Calculated properties

r2SCAN meta-GGA gives Nb1 O6 Si2 (P3̄1m, #162) (at the lattice parameters of NbGe₂O₆) a density of electronic states g(E) within roughly 0.2 eV on either side of the Fermi level of 0.665 states/eV per atom.